{"formula": "monoclinic hafnium oxide", "case": "technetium-for-hafnium substitution, spin-polarized, total moment 2 μB at charge state -1 and 1 μB at charge state -2", "xc": "r2SCAN meta-GGA", "remark": "the host also self-traps holes; such values missed their lab check", "emission linewidth at 0 K for hole capture by the -2 charge state [eV]": 0.49}
{"formula": "4H-silicon carbide", "case": "vacancy on the Si sublattice complexed with a vacancy on the Si sublattice (V(Si)–V(Si)), at the h site of Si and the k site of Si, spin moment 6 μB in charge state -2 and 5 μB in charge state -3, metastable in charge states -2 and -3", "xc": "HISS", "remark": "the same atoms are lower as another defect; the pair isn't bound at some charges; such values missed their lab check", "emission linewidth at 0 K for hole capture by the -3 charge state [eV]": 0.41}